Calculated properties

* adsorbed Ru6 cluster on an α-cristobalite SiO<sub>2</sub>(101) slab with areal densities of 2.4 nm⁻² for OSi(CH3)3 and 2.4 nm⁻² for OH, lowest-energy geometry found, no chemical reaction with the support: PBEsol (remark: the same calculation in r2SCAN+rVV10 missed its lab check; may include a change of the surface itself; an atom lies within the surface) per-atom energy with the bulk metal as zero 3.19 eV, average binding energy per atom of the supported cluster, free-atom reference (positive = bound) 4.57 eV
* cluster of 6 Co atoms on the bare (010) surface of α-MoO<sub>3</sub>, lowest-energy geometry found, no chemical reaction with the support: rev-vdW-DF2 (remark: the same calculation in r2SCAN+rVV10 missed its lab check; may include a change of the surface itself; an atom lies within the surface) per-atom energy with the bulk metal as zero 1.24 eV, average binding energy per atom of the supported cluster, free-atom reference (positive = bound) 3.93 eV, energy to split into supported clusters of 4 and 2 atoms -0.52 eV, energy to split into supported clusters of 3 and 3 atoms -0.46 eV
* adsorbed palladium cluster of 5 atoms on clean distorted cubic TaN(100), lowest-energy geometry found, no chemical reaction with the support: r2SCAN+rVV10 (remark: this method missed its lab check; rests on an intact structure that is metastable against reacting with the surface; the slab's magnetism may be an artefact; this method wrongly makes the bulk metal magnetic; a soft, vacancy-free slab, unlike the real crystal) per-atom energy with the bulk metal as zero 0.48 eV
* 5-atom Nb cluster on the clean buckled-dimer Ge(100)-p(2×2) surface, lowest-energy geometry found, no chemical reaction with the support: PBEsol (remark: the same calculation in r2SCAN+rVV10 missed its lab check; an atom lies within the surface; rests on an intact structure that is metastable against reacting with the surface) per-atom energy with the bulk metal as zero 0.96 eV, energy to split into supported clusters of 3 and 2 atoms 0.94 eV
* Nb_6 on clean GaN(10-10), lowest-energy geometry found, no chemical reaction with the support: rev-vdW-DF2 (remark: the same calculation in r2SCAN+rVV10 missed its lab check; a larger cell may hold a lower, longer shape; rests on an intact structure that is metastable against reacting with the surface; the flat form isn't level) per-atom energy with the bulk metal as zero 1.39 eV, energy to split into supported clusters of 4 and 2 atoms 1.44 eV, energy to split into supported clusters of 3 and 3 atoms 1.49 eV
* Zn5 adsorbed on single-layer 1T-SnS<sub>2</sub>, lowest-energy geometry found, no chemical reaction with the support: r2SCAN+rVV10 (remark: this method missed its lab check; rests on an intact structure that is metastable against reacting with the surface) per-atom energy with the bulk metal as zero 0.85 eV, average binding energy per atom of the supported cluster, free-atom reference (positive = bound) 0.83 eV, energy to split into supported clusters of 3 and 2 atoms 0.10 eV
* a 4-atom Re cluster on monolayer WS2, lowest form found, unreacted with the surface: r2SCAN+rVV10 (remark: this method missed its lab check; rests on an intact structure that is metastable against reacting with the surface) per-atom energy with the bulk metal as zero 3.86 eV, average binding energy per atom of the supported cluster, free-atom reference (positive = bound) 4.10 eV, energy to split into supported clusters of 2 and 2 atoms 5.13 eV
* cluster of 5 Nb atoms on Si(111) with each top Si atom bonded to one CH<sub>3</sub>, lowest-energy geometry found, no chemical reaction with the support: rev-vdW-DF2 (remark: the same calculation in r2SCAN+rVV10 missed its lab check; may include a change of the surface itself; rests on an intact structure that is metastable against reacting with the surface; a cluster changed between flat and heaped in this method; the flat form isn't level) per-atom energy with the bulk metal as zero 3.00 eV, energy to split into supported clusters of 3 and 2 atoms 5.63 eV
* Co2 cluster adsorbed on monolayer MoTe<sub>2</sub>, lowest-energy geometry found, no chemical reaction with the support: PBEsol (remark: the same calculation in r2SCAN+rVV10 missed its lab check; an atom lies within the surface; a much lower form may have been missed; rests on an intact structure that is metastable against reacting with the surface; a cluster changed between flat and heaped in this method; the flat form isn't level) per-atom energy with the bulk metal as zero 1.79 eV, average binding energy per atom of the supported cluster, free-atom reference (positive = bound) 4.03 eV
* cluster of 6 Al atoms on the clean rutile TiO<sub>2</sub>(110) surface, lowest-energy geometry found, no chemical reaction with the support: rev-vdW-DF2 (remark: the same calculation in r2SCAN+rVV10 missed its lab check; a much lower form counts as reacted only by a slightly stretched bond; rests on an intact structure that is metastable against reacting with the surface; depends on the slab's thickness) per-atom energy with the bulk metal as zero -0.21 eV, average binding energy per atom of the supported cluster, free-atom reference (positive = bound) 3.56 eV
* 5-atom Zn cluster on a free-standing MoS<sub>2</sub> monolayer with 1/16 of the top-layer S atoms removed, lowest-energy geometry found, no chemical reaction with the support: PBEsol (remark: the same calculation in r2SCAN+rVV10 missed its lab check) per-atom energy with the bulk metal as zero 0.68 eV, average binding energy per atom of the supported cluster, free-atom reference (positive = bound) 0.90 eV
* Mg_3 adsorbed on pristine β-Si<sub>3</sub>N<sub>4</sub>(0001), lowest-energy geometry found, no chemical reaction with the support: r2SCAN+rVV10 (remark: this method missed its lab check; the surface is metastable, as it has a lower form) per-atom energy with the bulk metal as zero -1.63 eV, average binding energy per atom of the supported cluster, free-atom reference (positive = bound) 3.44 eV